We ran r2SCAN on hcp holmium and found that its maximum ρλ over the transport axes is 19.6 ×10⁻¹⁶ Ω m² and its spin polarization of the current is 2 %.
We ran r2SCAN on tetragonal Fe₃CoRh₁₂ (space group P4/mmm, No. 123) and found that its principal EFG component Vzz at the Co site is 0.92 ×10²¹ V/m², its ηQ(Co) is 0.00, its absolute value of the nuclear quadrupole coupling constant of cobalt is 9.38 MHz and its position of the highest-frequency peak in the cobalt NQR spectrum is 2.01 MHz.
We ran HSE06 on tetragonal Mg₃₀MnFeO₃₂ (space group P4/mmm, No. 123) and found that its maximum absolute local magnetic moment on Mn (atomic-sphere integration) is 4.20 μB and its maximum absolute local magnetic moment on Fe (atomic-sphere integration) is 3.40 μB.
When monoclinic Ba₄SbPCl₂ (space group P2/m, No. 10) is calculated with r2SCAN+rVV10, the average Bader charge of Ba is 1.37 e, the average Bader charge of Sb is -1.80 e, the average Bader charge of P is -1.91 e and the average Bader charge of Cl is -0.89 e.